Simulation summary

Within HSE06, a stack of SiO2 on Si(001) (model 4) (at interface 2) (remark: one small model of the interface; this method missed its lab check) is found to have a VBO (VBM of Si minus VBM of amorphous SiO<sub>2</sub>) of 3.94 eV and an E<sub>CBM</sub>(a-SiO<sub>2</sub>) − E<sub>CBM</sub>(Si) of 2.40 eV.

Within r2SCAN, a stack of HfO2/SiO2 on Si(110) (interface 3, the second interface of SiO2 with HfO2) (remark: one small model of the interface; the same calculation in HSE06 missed its lab check) is found to have a ΔE<sub>V</sub>, E<sub>V</sub>(a-SiO<sub>2</sub>) − E<sub>V</sub>(a-HfO<sub>2</sub>) of -0.58 eV and a conduction band offset (CBO) of amorphous HfO<sub>2</sub> relative to amorphous SiO<sub>2</sub>, positive if the HfO<sub>2</sub> CBM is higher of -1.34 eV.

a stack of nitrided SiO2 on the polar faces of 4H-SiC (interface 1, the Si face, (0001), of 4H-SiC against nitrided SiO2) was studied in r2SCAN (remark: one small model of the interface; the same calculation in HSE06 missed its lab check), where its valence band offset (VBM of 4H-SiC less that of amorphous SiO2) equals 2.13 eV and its conduction band offset (CBM of amorphous SiO2 less that of 4H-SiC) equals 1.63 eV.

Within rev-vdW-DF2, monolayer H-MoTe2 on a polar monolayer of CuInP2S6 (√3×√3 on 1×1 cells, rotated by 30°, the polar layer strained to fit, the polar layer's dipole towards H-MoTe2, which lies on its side with the Cu) (remark: not checked against measurements) is found to have a valence band offset (H-MoTe2's edge minus the polar layer's) of 0.857 eV, a valence band edge of H-MoTe2 relative to the vacuum below the polar layer of -5.658 eV, a conduction band offset (H-MoTe2's edge minus the polar layer's) of 0.197 eV and a conduction band edge of H-MoTe2 relative to the vacuum below the polar layer of -4.509 eV.